Computed values

* cubic diamond (carbon), aluminum–hydrogen complex (Al$_{C}$–H$_{i}$), Cs-symmetric defect, net charge 0: r²SCAN H–C bond length at the defect 1.099 angstrom, net integrated spin magnetization 0 Bohr magnetons
* 4H-silicon carbide (P6$_3$mc, no. 186), vacancy–hydrogen complex (V$_{Si}$–H$_{i}$), 4H, q = -1, point group C3v: r²SCAN (remark: the ground state's spin is unsure) H–C bond length at the defect 1.096 angstrom, net integrated spin magnetization 2 Bohr magnetons